Computed values

At the rev-vdW-DF2 level, Al(CH3CH(CH2)CH3)I* decomposition to AlI* and CH3CH(CH2)CH3* on the Al termination of Al3Ti(110) (remark: this method missed its lab check; the top lies below the separated reactants or products) shows a forward activation barrier from the adsorbed reactant of 0.49 eV.
According to HSE06 + one-dimensional multiphonon theory, V_C-V_Si in 4H-SiC (at the hexagonal Si site and the quasi-cubic C site, total magnetic moment 2 μB (charge 0) and 1 μB (charge -1), metastable state of charge -1) (remark: the spin is unsure; from an extrapolated curve; other routes probably dominate; such values missed their lab check badly, and real capture can be far faster) has a direct multiphonon electron capture cross-section at 300 K, charge state 0 of 8e-19 cm², a direct multiphonon electron capture cross-section at 150 K, charge state 0 of 6e-19 cm², a direct multiphonon electron capture cross-section at 450 K, charge state 0 of 1.5e-18 cm², an electron capture coefficient C_n at 300 K by direct multiphonon capture, initial charge state 0 of 1.6e-11 cm³/s and an E_σ for electron capture near 300 K, initial charge state q = 0 of 0.03 eV.
At the RPBE level, As transport along the Σ9 (221) symmetric [1-10]-tilt grain boundary in face-centered cubic Cu (remark: the same calculation in r2SCAN missed its lab check) shows an activation energy for diffusion along [1-10] (including any defect formation energy) of 0.75 eV, an activation energy for diffusion along [11-4] (including any defect formation energy) of 0.95 eV, a minimum activation energy over directions, referenced to bulk diffusion of -0.68 eV and a Q_gb,min − Q_bulk + E_seg of -1.02 eV.
According to rev-vdW-DF2, a supported Pd_5 cluster on bare AlN(10-10) (no chemical reaction with the support) (remark: the same calculation in r2SCAN+rVV10 missed its lab check; a larger cell may hold a lower, longer shape) has an energy of the heaped or upright form less the flat-lying form of 0.10 eV.
At the PBE0-D3(BJ)//ωB97X-D3(BJ) level, the electron-induced loss of a singly charged chlorine cation from gas-phase NbFCl3 leaving neutral NbFCl2 and 2 free electrons (remark: not checked against measurements) shows a thermochemical threshold E_th(0 K) of 17.02 eV.
At the r2SCAN level, Si(ads) on the CsCl-type RuSi(211) surface (Ru/Si termination) (unreconstructed surface) (remark: not checked against measurements; this ideal face wouldn't be stable in equilibrium) shows an effective energy of formation at 300 °C with respect to the bulk stoichiometric crystal of -0.91 eV.
At the PBE0-D3(BJ)//ωB97X-D3(BJ) level, the gas-phase dissociative ionization e⁻ + Et2S2 → CH3CHSSCH2CH3 + H⁺ + 2 e⁻ (parent molecule: diethyl disulfide) (remark: not checked against measurements) shows a thermochemical threshold E_th(0 K) of 17.44 eV.
At the DD-r2SCAN level, As on N's site in beta-Si3N4 [P63/m] (on the N site with 3 Si neighbours at a mean 1.74 Å, net spin 1 μB at charge -1 and 0 μB at charge -2, in a metastable form at charge -1) (remark: one charge is never the lowest (negative U); such values missed their lab check) shows a lattice relaxation energy in charge state -1, starting from the relaxed structure of charge state -2 of 0.92 eV, a Huang–Rhys factor in charge state -1, starting from the geometry of charge state -2 of 21, an effective phonon energy ħΩ in charge state -1, along the -1/-2 configuration coordinate of 36 meV, a lattice relaxation energy in charge state -2, starting from the relaxed structure of charge state -1 of 1.06 eV, a Huang–Rhys factor in charge state -2, starting from the geometry of charge state -1 of 23 and an effective phonon energy ħΩ in charge state -2, along the -1/-2 configuration coordinate of 40 meV.